Calculated properties

Compound & System & Functional & Mo···N separation in the bond undergoing cleavage [angstrom] & Mayer bond order of the breaking Mo–N bond & H···N separation in the bond undergoing cleavage [angstrom] & Mayer bond order of the breaking H–N bond & Length of the developing molybdenum–nitrogen bond [angstrom] & Mayer bond order between the bond-forming Mo and N atoms \\
\hline
the transition state of the gas-phase protolysis Mo((CH3)3CN)2(N(CH3)2)2 + N2H4 → Mo((CH3)3CN)2(N(CH3)2)(NH2NH) + HN(CH3)2 & singlet path & ωB97X-D3(BJ) & 2.21 & 0.58 & 1.31 & 0.47 & 2.26 & 0.65 \\